Relaxed structures from a DFT study of the etch step (*O)SiF3 + Cl2(g) → *OCl + SiClF3(g) (Cl2 breaking the last Si-O back bond; once the site has reacted with 1 HF) on α-quartz SiO2(0001) with 9.7 F per nm²

They can include metastable forms and reference structures, such as a clean host or a free molecule. Learned potentials proposed many of the starting structures, and made any amorphous part.

A slab (Cl2F15H15O70Si35), relaxed in r2SCAN+rVV10 with the first 56 atoms held:
137
Lattice="12.8783 0 0 -6.4392 11.153 0 0 0 25" pbc="T T F"
O 4.898 0.035 6
H 0.004 0.703 6.009
O 0.299 1.628 6
H 8.283 2.296 6.009
O 8.578 3.221 6
H 3.683 3.89 6.009
O 3.978 4.815 6
H -0.916 5.483 6.009
O -0.621 6.408 6
H 7.363 7.076 6.009
O 7.658 8.001 6
H 2.764 8.669 6.009
O 3.058 9.595 6
H -1.836 10.263 6.009
H 6.634 0.006 6.192
H 2.035 1.599 6.192
H 10.314 3.192 6.192
H 5.714 4.786 6.192
H 1.115 6.379 6.192
H -3.484 7.972 6.192
H 4.794 9.565 6.192
O 7.541 0.274 6.441
O 2.942 1.867 6.441
O -1.658 3.46 6.441
O 6.621 5.053 6.441
O 2.022 6.647 6.441
O -2.578 8.24 6.441
O 5.701 9.833 6.441
Si 4.106 0.968 7.098
Si -0.493 2.562 7.098
Si 7.786 4.155 7.098
Si 3.187 5.748 7.098
Si -1.413 7.341 7.098
Si 6.866 8.935 7.098
Si 2.267 10.528 7.098
O 9.677 0.513 7.697
O 5.077 2.107 7.697
O 0.478 3.7 7.697
O 8.757 5.293 7.697
O 4.157 6.887 7.697
O -0.442 8.48 7.697
O -5.042 10.073 7.697
O -0.869 1.538 8.291
O 7.41 3.131 8.291
O 2.81 4.724 8.291
O -1.789 6.317 8.291
O 6.49 7.911 8.291
O 1.891 9.504 8.291
O -2.709 11.097 8.291
Si 10.744 0.739 8.89
Si 6.144 2.333 8.89
Si 1.545 3.926 8.89
Si -3.054 5.519 8.89
Si 5.225 7.113 8.89
Si 0.625 8.706 8.89
Si -3.974 10.299 8.89
O 6.632 0.921 9.496
O 2.055 2.526 9.51
O 10.32 4.111 9.496
O 5.73 5.706 9.492
O 1.124 7.297 9.493
O -3.466 8.894 9.494
O 4.792 10.475 9.483
O 10.052 1.577 10.089
O 5.451 3.174 10.083
O 0.847 4.765 10.085
O 9.121 6.367 10.081
O 4.488 7.938 10.066
O -0.078 9.541 10.085
O -4.679 11.144 10.072
Si 1.723 1.474 10.697
Si 9.997 3.072 10.69
Si 5.403 4.667 10.686
Si 0.803 6.259 10.688
Si -3.802 7.862 10.694
Si 4.425 9.431 10.663
Si -0.144 11.034 10.687
O 2.948 9.718 11.247
O 4.827 0.137 11.302
O 0.253 1.76 11.295
O 8.531 3.332 11.308
O 3.938 4.931 11.301
O -0.662 6.519 11.308
O 7.615 8.167 11.302
O 7.371 0.08 11.881
O 2.793 1.643 11.9
O -1.797 3.269 11.875
O 6.495 4.866 11.862
O 1.895 6.452 11.866
O -2.714 8.031 11.876
O 5.471 9.587 11.872
Si 4.131 0.977 12.497
Si -0.483 2.566 12.485
Si 7.803 4.168 12.487
Si 3.206 5.749 12.488
Si -1.4 7.339 12.49
Si 6.845 8.979 12.469
Si 2.253 10.523 12.464
O 5.116 2.152 13.024
O -5.103 10.195 12.975
O 9.683 0.496 13.066
O 0.485 3.688 13.122
O 8.789 5.298 13.081
O 4.185 6.878 13.096
O -0.417 8.472 13.091
O -0.864 1.527 13.664
O 7.425 3.175 13.702
O 2.821 4.732 13.68
O -1.771 6.336 13.699
O 6.5 7.973 13.688
O 1.912 9.507 13.67
H -5.416 10.682 13.747
O 3.87 0.01 13.754
Si 10.795 0.652 14.216
Si 6.2 2.281 14.211
Si -2.986 5.451 14.245
Si 5.312 7.053 14.236
Si 0.712 8.609 14.229
Si 1.621 3.844 14.252
F 6.751 0.864 14.62
F 5.9 5.649 14.635
F 1.277 7.198 14.633
F 4.933 10.405 14.645
F 2.192 2.43 14.651
F 10.445 4.04 14.669
F -2.879 8.931 15.009
Si -2.998 10.489 15.126
F 10.161 1.298 15.494
F 5.529 2.896 15.482
F 1.014 4.485 15.54
F 9.248 6.101 15.511
F 4.67 7.666 15.523
F 0.091 9.247 15.515
F -4.486 10.832 15.512
F -2.097 10.997 16.294
Cl -0.275 1.825 17.097
Cl 1.549 1.969 17.883

A slab (Cl2F15H15O70Si35), relaxed in r2SCAN+rVV10 with the first 56 atoms held:
137
Lattice="12.8783 0 0 -6.4392 11.153 0 0 0 25" pbc="T T F"
O 4.898 0.035 6
H 0.004 0.703 6.009
O 0.299 1.628 6
H 8.283 2.296 6.009
O 8.578 3.221 6
H 3.683 3.89 6.009
O 3.978 4.815 6
H -0.916 5.483 6.009
O -0.621 6.408 6
H 7.363 7.076 6.009
O 7.658 8.001 6
H 2.764 8.669 6.009
O 3.058 9.595 6
H -1.836 10.263 6.009
H 6.634 0.006 6.192
H 2.035 1.599 6.192
H 10.314 3.192 6.192
H 5.714 4.786 6.192
H 1.115 6.379 6.192
H -3.484 7.972 6.192
H 4.794 9.565 6.192
O 7.541 0.274 6.441
O 2.942 1.867 6.441
O -1.658 3.46 6.441
O 6.621 5.053 6.441
O 2.022 6.647 6.441
O -2.578 8.24 6.441
O 5.701 9.833 6.441
Si 4.106 0.968 7.098
Si -0.493 2.562 7.098
Si 7.786 4.155 7.098
Si 3.187 5.748 7.098
Si -1.413 7.341 7.098
Si 6.866 8.935 7.098
Si 2.267 10.528 7.098
O 9.677 0.513 7.697
O 5.077 2.107 7.697
O 0.478 3.7 7.697
O 8.757 5.293 7.697
O 4.157 6.887 7.697
O -0.442 8.48 7.697
O -5.042 10.073 7.697
O -0.869 1.538 8.291
O 7.41 3.131 8.291
O 2.81 4.724 8.291
O -1.789 6.317 8.291
O 6.49 7.911 8.291
O 1.891 9.504 8.291
O -2.709 11.097 8.291
Si 10.744 0.739 8.89
Si 6.144 2.333 8.89
Si 1.545 3.926 8.89
Si -3.054 5.519 8.89
Si 5.225 7.113 8.89
Si 0.625 8.706 8.89
Si -3.974 10.299 8.89
O 6.634 0.921 9.495
O 2.05 2.525 9.513
O 10.324 4.109 9.488
O 5.726 5.705 9.493
O 1.124 7.298 9.495
O -3.466 8.894 9.493
O 4.795 10.476 9.485
O 10.046 1.576 10.086
O 5.451 3.172 10.085
O 0.846 4.766 10.083
O 9.124 6.367 10.084
O 4.492 7.938 10.067
O -0.076 9.543 10.085
O -4.678 11.144 10.074
Si 1.723 1.473 10.701
Si 9.992 3.072 10.681
Si 5.4 4.666 10.687
Si 0.804 6.258 10.69
Si -3.797 7.864 10.696
Si 4.43 9.432 10.664
Si -0.137 11.036 10.689
O 2.953 9.716 11.247
O 4.837 0.144 11.309
O 0.253 1.755 11.307
O 8.524 3.341 11.289
O 3.934 4.924 11.304
O -0.66 6.518 11.312
O 7.623 8.17 11.311
O 7.381 0.082 11.879
O 2.8 1.643 11.897
O -1.807 3.265 11.869
O 6.489 4.867 11.865
O 1.897 6.448 11.867
O -2.705 8.037 11.873
O 5.477 9.586 11.873
Si 4.134 0.979 12.503
Si -0.489 2.575 12.483
Si 7.805 4.171 12.476
Si 3.204 5.741 12.493
Si -1.396 7.342 12.492
Si 6.847 8.979 12.477
Si 2.263 10.525 12.464
O 5.113 2.155 13.043
O -5.105 10.194 12.995
O 9.697 0.497 13.059
O 0.47 3.719 13.096
O 8.789 5.302 13.072
O 4.184 6.867 13.103
O -0.407 8.47 13.094
O -0.867 1.558 13.684
O 7.44 3.166 13.686
O 2.816 4.723 13.685
O -1.774 6.341 13.701
O 6.498 7.967 13.69
O 1.921 9.51 13.671
O 3.872 0.008 13.755
H -5.434 10.691 13.754
Si 10.792 0.669 14.223
Si 6.22 2.276 14.209
Si 1.604 3.836 14.235
Si -2.991 5.454 14.24
Si 5.311 7.048 14.241
Si 0.728 8.601 14.227
F 6.763 0.856 14.614
F 2.137 2.397 14.591
F 5.901 5.645 14.645
F 1.298 7.189 14.618
F 10.44 4.043 14.662
F 4.95 10.428 14.651
F -2.922 8.911 14.967
Si -2.992 10.469 15.12
F 10.138 1.302 15.492
F 5.584 2.903 15.496
F 0.995 4.451 15.535
F 9.236 6.1 15.505
F 4.669 7.665 15.526
F 0.111 9.224 15.522
F -4.458 10.853 15.544
F -2.049 10.916 16.279
Cl 3.343 2.789 17.484
Cl 1.525 2.282 18.117

A slab (Cl2F15H15O70Si35), relaxed in r2SCAN+rVV10 with the first 56 atoms held:
137
Lattice="12.8783 0 0 -6.4392 11.153 0 0 0 25" pbc="T T F"
O 4.898 0.035 6
H 0.004 0.703 6.009
O 0.299 1.628 6
H 8.283 2.296 6.009
O 8.578 3.221 6
H 3.683 3.89 6.009
O 3.978 4.815 6
H -0.916 5.483 6.009
O -0.621 6.408 6
H 7.363 7.076 6.009
O 7.658 8.001 6
H 2.764 8.669 6.009
O 3.058 9.595 6
H -1.836 10.263 6.009
H 6.634 0.006 6.192
H 2.035 1.599 6.192
H 10.314 3.192 6.192
H 5.714 4.786 6.192
H 1.115 6.379 6.192
H -3.484 7.972 6.192
H 4.794 9.565 6.192
O 7.541 0.274 6.441
O 2.942 1.867 6.441
O -1.658 3.46 6.441
O 6.621 5.053 6.441
O 2.022 6.647 6.441
O -2.578 8.24 6.441
O 5.701 9.833 6.441
Si 4.106 0.968 7.098
Si -0.493 2.562 7.098
Si 7.786 4.155 7.098
Si 3.187 5.748 7.098
Si -1.413 7.341 7.098
Si 6.866 8.935 7.098
Si 2.267 10.528 7.098
O 9.677 0.513 7.697
O 5.077 2.107 7.697
O 0.478 3.7 7.697
O 8.757 5.293 7.697
O 4.157 6.887 7.697
O -0.442 8.48 7.697
O -5.042 10.073 7.697
O -0.869 1.538 8.291
O 7.41 3.131 8.291
O 2.81 4.724 8.291
O -1.789 6.317 8.291
O 6.49 7.911 8.291
O 1.891 9.504 8.291
O -2.709 11.097 8.291
Si 10.744 0.739 8.89
Si 6.144 2.333 8.89
Si 1.545 3.926 8.89
Si -3.054 5.519 8.89
Si 5.225 7.113 8.89
Si 0.625 8.706 8.89
Si -3.974 10.299 8.89
O 6.632 0.92 9.494
O 2.047 2.524 9.514
O 10.323 4.111 9.494
O 5.727 5.705 9.491
O 1.126 7.297 9.493
O -3.466 8.893 9.491
O 4.792 10.476 9.484
O 10.051 1.578 10.088
O 5.452 3.174 10.084
O 0.848 4.766 10.084
O 9.123 6.367 10.083
O 4.49 7.938 10.067
O -0.077 9.54 10.085
O -4.68 11.142 10.073
Si 1.719 1.47 10.7
Si 9.998 3.073 10.689
Si 5.405 4.668 10.687
Si 0.806 6.259 10.689
Si -3.8 7.864 10.693
Si 4.427 9.431 10.664
Si -0.145 11.033 10.685
O 2.95 9.718 11.248
O 4.824 0.132 11.296
O 0.249 1.747 11.305
O 8.534 3.337 11.307
O 3.941 4.929 11.308
O -0.659 6.52 11.309
O 7.617 8.168 11.304
O 7.37 0.081 11.879
O 2.792 1.641 11.9
O -1.793 3.267 11.872
O 6.501 4.876 11.857
O 1.899 6.451 11.866
O -2.709 8.037 11.873
O 5.474 9.588 11.873
Si 4.133 0.976 12.49
Si -0.483 2.565 12.488
Si 7.805 4.172 12.485
Si 3.209 5.751 12.492
Si -1.396 7.346 12.488
Si 6.847 8.98 12.471
Si 2.255 10.529 12.461
O 5.122 2.15 13.005
O -5.099 10.195 12.979
O 9.687 0.505 13.055
O 0.495 3.688 13.11
O 8.794 5.298 13.086
O 4.189 6.879 13.099
O -0.409 8.477 13.086
O 3.876 0.011 13.75
O -0.869 1.547 13.685
O 7.419 3.177 13.693
O 2.821 4.739 13.689
O -1.769 6.347 13.699
O 6.503 7.976 13.691
O 1.916 9.519 13.673
H -5.398 10.665 13.766
Si 10.783 0.667 14.219
Si 6.19 2.293 14.208
Si 1.621 3.845 14.25
Si -2.976 5.449 14.244
Si 5.318 7.052 14.237
Si 0.716 8.617 14.228
F 6.738 0.88 14.636
F 10.479 4.041 14.646
F 5.91 5.647 14.63
F 1.282 7.208 14.635
F 2.189 2.433 14.66
F 4.923 10.424 14.658
F -2.848 8.939 15.022
Si -2.971 10.497 15.131
F 5.476 2.919 15.449
F 10.129 1.31 15.488
F 0.994 4.474 15.536
F 9.263 6.09 15.518
F 4.677 7.66 15.528
F 0.092 9.256 15.511
F -4.457 10.836 15.527
F -2.065 11.017 16.288
Cl 8.381 3.117 16.989
Cl 7.197 4.425 17.911

A slab (ClF12H15O70Si34), relaxed in r2SCAN+rVV10 with the first 56 atoms held:
132
Lattice="12.8783 0 0 -6.4392 11.153 0 0 0 25" pbc="T T F"
O 4.898 0.035 6
H 0.004 0.703 6.009
O 0.299 1.628 6
H 8.283 2.296 6.009
O 8.578 3.221 6
H 3.683 3.89 6.009
O 3.978 4.815 6
H -0.916 5.483 6.009
O -0.621 6.408 6
H 7.363 7.076 6.009
O 7.658 8.001 6
H 2.764 8.669 6.009
O 3.058 9.595 6
H -1.836 10.263 6.009
H 6.634 0.006 6.192
H 2.035 1.599 6.192
H 10.314 3.192 6.192
H 5.714 4.786 6.192
H 1.115 6.379 6.192
H -3.484 7.972 6.192
H 4.794 9.565 6.192
O 7.541 0.274 6.441
O 2.942 1.867 6.441
O -1.658 3.46 6.441
O 6.621 5.053 6.441
O 2.022 6.647 6.441
O -2.578 8.24 6.441
O 5.701 9.833 6.441
Si 4.106 0.968 7.098
Si -0.493 2.562 7.098
Si 7.786 4.155 7.098
Si 3.187 5.748 7.098
Si -1.413 7.341 7.098
Si 6.866 8.935 7.098
Si 2.267 10.528 7.098
O 9.677 0.513 7.697
O 5.077 2.107 7.697
O 0.478 3.7 7.697
O 8.757 5.293 7.697
O 4.157 6.887 7.697
O -0.442 8.48 7.697
O -5.042 10.073 7.697
O -0.869 1.538 8.291
O 7.41 3.131 8.291
O 2.81 4.724 8.291
O -1.789 6.317 8.291
O 6.49 7.911 8.291
O 1.891 9.504 8.291
O -2.709 11.097 8.291
Si 10.744 0.739 8.89
Si 6.144 2.333 8.89
Si 1.545 3.926 8.89
Si -3.054 5.519 8.89
Si 5.225 7.113 8.89
Si 0.625 8.706 8.89
Si -3.974 10.299 8.89
O 6.657 0.92 9.475
O 2.047 2.531 9.534
O 10.32 4.107 9.487
O 5.715 5.698 9.489
O 1.126 7.299 9.489
O -3.476 8.893 9.499
O 4.796 10.477 9.483
O 10.046 1.576 10.085
O 5.447 3.161 10.093
O 0.84 4.771 10.077
O 9.126 6.36 10.085
O 4.502 7.943 10.072
O -0.079 9.542 10.084
O -4.673 11.149 10.074
Si 1.709 1.472 10.715
Si 9.989 3.072 10.683
Si 5.386 4.662 10.685
Si 0.799 6.261 10.683
Si -3.817 7.855 10.693
Si 4.444 9.438 10.672
Si -0.123 11.041 10.668
O 4.837 0.186 11.245
O 0.241 1.753 11.318
O 8.516 3.335 11.286
O 3.921 4.916 11.306
O -0.669 6.531 11.295
O 7.598 8.129 11.305
O 2.964 9.72 11.255
O 7.373 0.082 11.873
O 2.789 1.629 11.922
O -1.813 3.272 11.871
O 6.474 4.855 11.863
O 1.89 6.456 11.86
O -2.727 8.042 11.879
O 5.498 9.61 11.872
Si 4.127 0.939 12.48
Si -0.502 2.572 12.497
Si 7.783 4.147 12.476
Si 3.197 5.752 12.489
Si -1.406 7.344 12.48
Si 6.86 8.987 12.477
Si 2.262 10.533 12.463
O -5.164 10.241 12.989
O 9.683 0.514 13.054
O 0.465 3.722 13.089
O 8.76 5.274 13.087
O 4.19 6.874 13.083
O -0.424 8.465 13.099
O 5.052 2.04 13.196
H -4.25 10.161 13.293
O -2.582 10.828 13.537
O -0.904 1.59 13.709
O 7.397 3.125 13.661
O 2.797 4.751 13.691
O -1.795 6.335 13.68
O 6.51 7.96 13.68
O 1.903 9.52 13.666
Si 10.772 0.673 14.232
Si -3.022 5.477 14.245
Si 5.318 7.048 14.224
Si 0.714 8.612 14.229
Si 6.234 2.222 14.281
Si 1.563 3.899 14.253
F 5.896 5.638 14.625
F 1.295 7.202 14.614
F 6.848 0.825 14.661
F 2.095 2.497 14.72
F 10.394 4.089 14.747
F 4.89 10.421 14.658
Cl -2.683 11.145 15.198
F 10.099 1.305 15.494
F 0.914 4.582 15.5
F 9.206 6.215 15.462
F 4.671 7.656 15.512
F 0.102 9.224 15.53
F 5.66 2.866 15.582

A slab (ClF12H15O70Si34), relaxed in r2SCAN+rVV10 with the first 56 atoms held:
132
Lattice="12.8783 0 0 -6.4392 11.153 0 0 0 25" pbc="T T F"
O 4.898 0.035 6
H 0.004 0.703 6.009
O 0.299 1.628 6
H 8.283 2.296 6.009
O 8.578 3.221 6
H 3.683 3.89 6.009
O 3.978 4.815 6
H -0.916 5.483 6.009
O -0.621 6.408 6
H 7.363 7.076 6.009
O 7.658 8.001 6
H 2.764 8.669 6.009
O 3.058 9.595 6
H -1.836 10.263 6.009
H 6.634 0.006 6.192
H 2.035 1.599 6.192
H 10.314 3.192 6.192
H 5.714 4.786 6.192
H 1.115 6.379 6.192
H -3.484 7.972 6.192
H 4.794 9.565 6.192
O 7.541 0.274 6.441
O 2.942 1.867 6.441
O -1.658 3.46 6.441
O 6.621 5.053 6.441
O 2.022 6.647 6.441
O -2.578 8.24 6.441
O 5.701 9.833 6.441
Si 4.106 0.968 7.098
Si -0.493 2.562 7.098
Si 7.786 4.155 7.098
Si 3.187 5.748 7.098
Si -1.413 7.341 7.098
Si 6.866 8.935 7.098
Si 2.267 10.528 7.098
O 9.677 0.513 7.697
O 5.077 2.107 7.697
O 0.478 3.7 7.697
O 8.757 5.293 7.697
O 4.157 6.887 7.697
O -0.442 8.48 7.697
O -5.042 10.073 7.697
O -0.869 1.538 8.291
O 7.41 3.131 8.291
O 2.81 4.724 8.291
O -1.789 6.317 8.291
O 6.49 7.911 8.291
O 1.891 9.504 8.291
O -2.709 11.097 8.291
Si 10.744 0.739 8.89
Si 6.144 2.333 8.89
Si 1.545 3.926 8.89
Si -3.054 5.519 8.89
Si 5.225 7.113 8.89
Si 0.625 8.706 8.89
Si -3.974 10.299 8.89
O 6.62 0.919 9.506
O 2.044 2.519 9.498
O 10.323 4.111 9.491
O 5.73 5.701 9.48
O 1.124 7.295 9.487
O -3.466 8.898 9.504
O 4.794 10.473 9.479
O 10.053 1.58 10.087
O 5.452 3.167 10.09
O 0.851 4.761 10.086
O 9.135 6.373 10.089
O 4.477 7.93 10.058
O -0.075 9.537 10.089
O -4.665 11.149 10.081
Si 1.723 1.482 10.698
Si 10.004 3.075 10.69
Si 5.399 4.669 10.676
Si 0.813 6.256 10.684
Si -3.794 7.868 10.71
Si 4.419 9.424 10.654
Si -0.131 11.027 10.699
O 2.936 9.715 11.219
O 4.846 0.107 11.346
O 0.267 1.763 11.325
O 8.535 3.344 11.298
O 3.934 4.922 11.292
O -0.653 6.51 11.305
O 7.634 8.169 11.339
O 7.382 0.075 11.889
O 2.844 1.696 11.857
O -1.789 3.275 11.871
O 6.487 4.87 11.852
O 1.909 6.452 11.856
O -2.684 8.049 11.884
O 5.451 9.557 11.869
Si 4.118 0.966 12.5
Si -0.483 2.571 12.506
Si 7.801 4.18 12.471
Si 3.215 5.744 12.485
Si -1.376 7.331 12.492
Si 6.834 9.004 12.489
Si 2.276 10.521 12.455
O 9.712 0.496 13.03
O -5.319 10.33 12.992
O 0.487 3.707 13.12
O 8.776 5.32 13.063
O 4.206 6.864 13.087
O -0.36 8.421 13.12
O 5.148 1.975 13.206
H -4.46 10.395 13.435
O -0.897 1.589 13.713
O 7.422 3.19 13.683
O 2.834 4.72 13.673
O -1.776 6.335 13.698
O 6.519 7.963 13.692
O 1.955 9.496 13.66
O -2.986 11.13 13.656
Si 10.779 0.669 14.227
Si -3.03 5.505 14.247
Si 5.328 7.046 14.232
Si 0.811 8.534 14.219
Si 6.324 2.206 14.289
Si 1.622 3.851 14.253
F 1.416 7.118 14.541
F 5.91 5.639 14.638
F 7.059 0.866 14.659
F 2.175 2.439 14.671
F 4.89 10.422 14.677
F 10.349 4.112 14.767
Cl -2.019 10.547 14.9
F 9.189 6.265 15.445
F 10.083 1.312 15.471
F 1.014 4.504 15.537
F 4.67 7.652 15.515
F 5.703 2.784 15.6
F 0.265 9.07 15.589

A slab (ClF12H15O70Si34), relaxed in r2SCAN+rVV10 with the first 56 atoms held:
132
Lattice="12.8783 0 0 -6.4392 11.153 0 0 0 25" pbc="T T F"
O 4.898 0.035 6
H 0.004 0.703 6.009
O 0.299 1.628 6
H 8.283 2.296 6.009
O 8.578 3.222 6
H 3.683 3.89 6.009
O 3.978 4.815 6
H -0.916 5.483 6.009
O -0.621 6.408 6
H 7.363 7.076 6.009
O 7.658 8.001 6
H 2.764 8.669 6.009
O 3.058 9.595 6
H -1.836 10.263 6.009
H 6.634 0.006 6.192
H 2.035 1.599 6.192
H 10.314 3.192 6.192
H 5.714 4.786 6.192
H 1.115 6.379 6.192
H -3.484 7.972 6.192
H 4.794 9.565 6.192
O 7.541 0.274 6.441
O 2.942 1.867 6.441
O -1.658 3.46 6.441
O 6.621 5.054 6.441
O 2.022 6.647 6.441
O -2.578 8.24 6.441
O 5.701 9.833 6.441
Si 4.106 0.968 7.098
Si -0.493 2.562 7.098
Si 7.786 4.155 7.098
Si 3.186 5.748 7.098
Si -1.413 7.342 7.098
Si 6.866 8.935 7.098
Si 2.267 10.528 7.098
O 9.677 0.514 7.697
O 5.077 2.107 7.697
O 0.478 3.7 7.697
O 8.757 5.293 7.697
O 4.157 6.887 7.697
O -0.442 8.48 7.697
O -5.042 10.073 7.697
O -0.869 1.538 8.291
O 7.41 3.131 8.291
O 2.81 4.724 8.291
O -1.789 6.317 8.291
O 6.49 7.911 8.291
O 1.891 9.504 8.291
O -2.709 11.097 8.291
Si 10.744 0.739 8.89
Si 6.144 2.333 8.89
Si 1.545 3.926 8.89
Si -3.054 5.519 8.89
Si 5.224 7.113 8.89
Si 0.625 8.706 8.89
Si -3.974 10.299 8.89
O 6.68 0.923 9.459
O 2.047 2.532 9.542
O 10.317 4.108 9.492
O 5.712 5.698 9.492
O 1.123 7.299 9.492
O -3.473 8.894 9.499
O 4.792 10.474 9.48
O 10.049 1.575 10.088
O 5.45 3.16 10.095
O 0.843 4.769 10.078
O 9.118 6.365 10.081
O 4.495 7.94 10.07
O -0.074 9.546 10.083
O -4.682 11.145 10.074
Si 1.705 1.467 10.72
Si 9.987 3.07 10.686
Si 5.388 4.66 10.687
Si 0.801 6.259 10.685
Si -3.813 7.86 10.697
Si 4.438 9.435 10.668
Si -0.114 11.051 10.653
O 4.844 0.227 11.198
O 0.233 1.749 11.317
O 8.516 3.328 11.293
O 3.924 4.912 11.313
O -0.667 6.51 11.299
O 7.605 8.155 11.312
O 2.962 9.719 11.26
O 7.373 0.091 11.869
O 2.769 1.604 11.941
O -1.815 3.273 11.875
O 6.478 4.858 11.864
O 1.895 6.459 11.86
O -2.717 8.028 11.874
O 5.5 9.605 11.861
Si 4.132 0.928 12.461
Si -0.501 2.576 12.495
Si 7.78 4.141 12.481
Si 3.199 5.753 12.491
Si -1.401 7.333 12.48
Si 6.855 8.991 12.487
Si 2.258 10.54 12.462
O 9.688 0.519 13.049
O -5.149 10.231 13.014
O 0.471 3.723 13.084
O 8.76 5.265 13.096
O 4.197 6.875 13.083
O -0.404 8.446 13.086
O 5.019 2.074 13.171
O -2.415 10.779 13.48
O -0.899 1.596 13.714
O 7.38 3.121 13.664
O 2.794 4.762 13.699
O -1.794 6.333 13.687
O 6.508 7.974 13.7
O 1.897 9.543 13.677
H -4.794 10.232 13.909
Si 10.772 0.682 14.229
Si 5.315 7.05 14.232
Si 0.711 8.623 14.23
Si 6.19 2.241 14.268
Si 1.553 3.919 14.259
Si -3.021 5.475 14.251
F 5.902 5.644 14.632
F 1.313 7.229 14.637
F 6.769 0.836 14.671
F 4.901 10.433 14.658
F 2.076 2.525 14.76
F 10.396 4.089 14.758
Cl -2.887 11.028 15.078
F 10.095 1.307 15.492
F 0.886 4.62 15.486
F 9.204 6.215 15.466
F 4.664 7.657 15.517
F 0.071 9.239 15.516
F 5.605 2.898 15.559

A slab (ClF12H15O70Si34), relaxed in r2SCAN+rVV10 with the first 56 atoms held:
132
Lattice="12.8783 0 0 -6.4392 11.153 0 0 0 25" pbc="T T F"
O 4.898 0.035 6
H 0.004 0.703 6.009
O 0.299 1.628 6
H 8.283 2.296 6.009
O 8.578 3.221 6
H 3.683 3.89 6.009
O 3.978 4.815 6
H -0.916 5.483 6.009
O -0.621 6.408 6
H 7.363 7.076 6.009
O 7.658 8.001 6
H 2.764 8.669 6.009
O 3.058 9.595 6
H -1.836 10.263 6.009
H 6.634 0.006 6.192
H 2.035 1.599 6.192
H 10.314 3.192 6.192
H 5.714 4.786 6.192
H 1.115 6.379 6.192
H -3.484 7.972 6.192
H 4.794 9.565 6.192
O 7.541 0.274 6.441
O 2.942 1.867 6.441
O -1.658 3.46 6.441
O 6.621 5.053 6.441
O 2.022 6.647 6.441
O -2.578 8.24 6.441
O 5.701 9.833 6.441
Si 4.106 0.968 7.098
Si -0.493 2.562 7.098
Si 7.786 4.155 7.098
Si 3.187 5.748 7.098
Si -1.413 7.341 7.098
Si 6.866 8.935 7.098
Si 2.267 10.528 7.098
O 9.677 0.513 7.697
O 5.077 2.107 7.697
O 0.478 3.7 7.697
O 8.757 5.293 7.697
O 4.157 6.887 7.697
O -0.442 8.48 7.697
O -5.042 10.073 7.697
O -0.869 1.538 8.291
O 7.41 3.131 8.291
O 2.81 4.724 8.291
O -1.789 6.317 8.291
O 6.49 7.911 8.291
O 1.891 9.504 8.291
O -2.709 11.097 8.291
Si 10.744 0.739 8.89
Si 6.144 2.333 8.89
Si 1.545 3.926 8.89
Si -3.054 5.519 8.89
Si 5.225 7.113 8.89
Si 0.625 8.706 8.89
Si -3.974 10.299 8.89
O 6.658 0.92 9.475
O 2.05 2.532 9.533
O 10.32 4.107 9.486
O 5.714 5.698 9.49
O 1.122 7.298 9.491
O -3.477 8.891 9.495
O 4.795 10.477 9.483
O 10.046 1.576 10.085
O 5.449 3.162 10.093
O 0.84 4.769 10.077
O 9.127 6.359 10.086
O 4.503 7.943 10.072
O -0.079 9.542 10.083
O -4.671 11.148 10.076
Si 1.711 1.472 10.715
Si 9.99 3.072 10.683
Si 5.389 4.662 10.686
Si 0.798 6.259 10.685
Si -3.816 7.855 10.691
Si 4.445 9.438 10.673
Si -0.123 11.041 10.667
O 4.838 0.188 11.244
O 0.243 1.753 11.316
O 8.519 3.335 11.288
O 3.925 4.915 11.31
O -0.67 6.523 11.301
O 7.6 8.128 11.304
O 2.966 9.72 11.26
O 7.374 0.083 11.873
O 2.789 1.628 11.923
O -1.81 3.273 11.868
O 6.479 4.857 11.863
O 1.892 6.456 11.858
O -2.723 8.047 11.873
O 5.502 9.611 11.871
Si 4.13 0.94 12.479
Si -0.499 2.573 12.495
Si 7.786 4.148 12.478
Si 3.198 5.753 12.49
Si -1.405 7.349 12.479
Si 6.863 8.986 12.476
Si 2.263 10.536 12.466
O -5.159 10.238 12.989
O 9.683 0.519 13.054
O 0.467 3.723 13.088
O 8.766 5.273 13.091
O 4.19 6.878 13.084
O -0.417 8.471 13.087
O 5.052 2.045 13.193
H -4.245 10.152 13.292
O -2.571 10.827 13.537
O -0.899 1.587 13.706
O 7.397 3.127 13.663
O 2.796 4.755 13.693
O -1.8 6.355 13.689
O 6.512 7.959 13.679
O 1.903 9.528 13.673
Si 10.775 0.676 14.23
Si -3.01 5.466 14.246
Si 5.318 7.05 14.224
Si 0.713 8.616 14.226
Si 6.232 2.226 14.281
Si 1.562 3.903 14.254
F 5.894 5.638 14.625
F 1.293 7.206 14.61
F 6.843 0.828 14.663
F 2.093 2.503 14.724
F 10.431 4.077 14.714
F 4.888 10.421 14.655
Cl -2.687 11.148 15.196
F 10.105 1.309 15.494
F 0.908 4.588 15.497
F 9.218 6.166 15.485
F 4.673 7.659 15.512
F 0.091 9.224 15.524
F 5.656 2.871 15.58
